GaAuCu [I4mm] was studied in DFT (r2SCAN), where its quadrupole coupling size (Ga) equals 20.3 MHz and its highest NQR line (Ga) equals 10.2 MHz. Within r²SCAN+U, MnIrAsO6 [P-31c] is found to have a quadrupole coupling size (As) of 19.6 MHz, a highest NQR line (As) of 9.78 MHz, a field gradient Vzz (O) of -10.4 ×10²¹ V/m², a field gradient's asymmetry (O) of 0.45, a quadrupole coupling size (O) of 6.45 MHz and a highest NQR line (O) of 1.87 MHz. Within DFT (r2SCAN), BiPd6Sb [P4/mmm] is found to have a quadrupole coupling size (Sb) of 20.7 MHz and a highest NQR line (Sb) of 6.21 MHz. Within DFT (r2SCAN), Ir5Ti2Ge [Pbam] is found to have a quadrupole coupling size (Ge) of 29.2 MHz and a highest NQR line (Ge) of 4.51 MHz. Within r²SCAN+rVV10, SrCaIrAl [R3m] is found to have a quadrupole coupling size (Ca) of 0.227 MHz, a highest NQR line (Ca) of 0.049 MHz, a field gradient Vzz (Al) of 3.97 ×10²¹ V/m², a field gradient's asymmetry (Al) of 0.00, a quadrupole coupling size (Al) of 14.1 MHz and a highest NQR line (Al) of 4.22 MHz. Within r²SCAN+rVV10, C4H8ClN3O [P21/c] is found to have a quadrupole coupling size (Cl) of 5.47 MHz and a highest NQR line (Cl) of 3.13 MHz. Au4Hf3Ge2 [P-62m] was studied in DFT (r2SCAN), where its quadrupole coupling size (Ge) equals 34.5 MHz and its highest NQR line (Ge) equals 5.75 MHz. Zn2Ir2La [P4/mmm] was studied in DFT (r2SCAN), where its quadrupole coupling size (Zn) equals 33.0 MHz and its highest NQR line (Zn) equals 9.43 MHz. Within DFT (r2SCAN), LaMg6Zn2 [P4/mmm] is found to have a quadrupole coupling size (Zn) of 4.25 MHz and a highest NQR line (Zn) of 1.28 MHz. LaNiSi [P-6m2] was studied in DFT (r2SCAN), where its quadrupole coupling size (Ni) equals 13.1 MHz, its highest NQR line (Ni) equals 6.56 MHz, its field gradient Vzz (Si) equals 0.58 ×10²¹ V/m² and its field gradient's asymmetry (Si) equals 0.00. Ca2NH (dicalcium nitride hydride) [Fd-3m] was studied in DFT (r2SCAN), where its quadrupole coupling size (N) equals 0.547 MHz, its highest NQR line (N) equals 0.410 MHz, its field gradient Vzz (H) equals -0.01 ×10²¹ V/m², its field gradient's asymmetry (H) equals 0.00, its quadrupole coupling size (H) equals 0.0007 MHz and its highest NQR line (H) equals 0.0005 MHz. Al3AuTi2 [P63/mmc] was studied in DFT (r2SCAN), where its quadrupole coupling size (Al) equals 1.35 MHz and its highest NQR line (Al) equals 0.405 MHz. Within r²SCAN+U, NiV2O6 (nickel(II) metavanadate) [P-31m] is found to have a quadrupole coupling size (V) of 0.693 MHz, a highest NQR line (V) of 0.149 MHz, a field gradient Vzz (O) of 3.14 ×10²¹ V/m², a field gradient's asymmetry (O) of 0.45, a quadrupole coupling size (O) of 1.94 MHz and a highest NQR line (O) of 0.561 MHz. Within r²SCAN+U, MnZnCa3O6 [R-3c] is found to have a quadrupole coupling size (Zn) of 12.4 MHz, a highest NQR line (Zn) of 3.72 MHz, a field gradient Vzz (Mn) of -0.045 ×10²¹ V/m², a field gradient's asymmetry (Mn) of 0.00, a quadrupole coupling size (Mn) of 0.359 MHz and a highest NQR line (Mn) of 0.108 MHz. BaMn2TiSi2O10 [P21/m] was studied in r²SCAN+U, where its quadrupole coupling size (Ti) equals 27.0 MHz, its highest NQR line (Ti) equals 5.76 MHz, its field gradient Vzz (Si) equals 1.99 ×10²¹ V/m² and its field gradient's asymmetry (Si) equals 0.70. Within DFT (r2SCAN), ScZr2Pt [Immm] is found to have a quadrupole coupling size (Zr) of 40.1 MHz and a highest NQR line (Zr) of 11.7 MHz. Within r²SCAN+rVV10, ThCuSrSe4 [P21/m] is found to have a quadrupole coupling size (Cu) of 20.5 MHz, a highest NQR line (Cu) of 11.7 MHz, a field gradient Vzz (Th) of 17.0 ×10²¹ V/m², a field gradient's asymmetry (Th) of 0.43, a quadrupole coupling size (Th) of 1279 MHz and a highest NQR line (Th) of 371 MHz. Within DFT (r2SCAN), BiAgOS [Pcca] is found to have a quadrupole coupling size (S) of 9.73 MHz and a highest NQR line (S) of 5.39 MHz. Within DFT (r2SCAN), CdRb2CsF5 [Immm] is found to have a quadrupole coupling size (Rb) of 15.5 MHz, a highest NQR line (Rb) of 7.78 MHz, a field gradient Vzz (Cd) of -1.90 ×10²¹ V/m² and a field gradient's asymmetry (Cd) of 0.13. Ta2BS [P63/mmc] was studied in DFT (r2SCAN), where its quadrupole coupling size (B) equals 0.275 MHz, its highest NQR line (B) equals 0.137 MHz, its field gradient Vzz (S) equals 2.40 ×10²¹ V/m², its field gradient's asymmetry (S) equals 0.00, its quadrupole coupling size (S) equals 4.02 MHz and its highest NQR line (S) equals 2.01 MHz. Pd2BaGeSb [P4/nmm] was studied in DFT (r2SCAN), where its quadrupole coupling size (Ge) equals 40.9 MHz, its highest NQR line (Ge) equals 6.81 MHz, its field gradient Vzz (Sb) equals 8.67 ×10²¹ V/m², its field gradient's asymmetry (Sb) equals 0.00, its quadrupole coupling size (Sb) equals 114 MHz and its highest NQR line (Sb) equals 34.1 MHz. Within DFT (r2SCAN), Cu3LiK4F12 [Im-3m] is found to have a quadrupole coupling size (Li) of 0.065 MHz, a highest NQR line (Li) of 0.033 MHz, a field gradient Vzz (Cu) of -15.9 ×10²¹ V/m², a field gradient's asymmetry (Cu) of 0.57, a quadrupole coupling size (Cu) of 84.4 MHz and a highest NQR line (Cu) of 44.4 MHz. CsNaBe2F6 [C2/c] was studied in DFT (r2SCAN), where its quadrupole coupling size (Na) equals 2.91 MHz, its highest NQR line (Na) equals 1.61 MHz, its field gradient Vzz (Be) equals -0.46 ×10²¹ V/m², its field gradient's asymmetry (Be) equals 0.32, its quadrupole coupling size (Be) equals 0.590 MHz and its highest NQR line (Be) equals 0.300 MHz. Sn4Ga4Sr [P42/nmc] was studied in DFT (r2SCAN), where its quadrupole coupling size (Ga) equals 13.2 MHz, its highest NQR line (Ga) equals 7.34 MHz, its field gradient Vzz (Sn) equals -6.84 ×10²¹ V/m² and its field gradient's asymmetry (Sn) equals 0.50.